DFT results

We ran GW (G0W0 from r2SCAN) on Hg_Ga (site 2 of 2) in monoclinic CdGa4O7 (space group C2/c) (1 out of 8) (remark: doubtful) and found that its calculated widest band gap in the vicinity of the Fermi level is 1.655 eV.
We ran TPSSh on Se_Cl in trigonal LiBaInCl6 (space group P312) (doped with 16.7% selenium) (remark: doubtful) and found that its calculated widest band gap in the vicinity of the Fermi level is 1.797 eV.
When a neutral O interstitial in Ga6PAs3Sb2 (space group C222) (24-atom cell) is calculated with HSE06, the calculated widest band gap in the vicinity of the Fermi level is 1.085 eV and the calculated energy separation between the highest filled and lowest empty states is 1.085 eV.
We ran HSE06 on Al7P2As5 (space group I-4m2) and found that its calculated widest band gap in the vicinity of the Fermi level is 2.082 eV and its calculated energy separation between the highest filled and lowest empty states is 2.082 eV.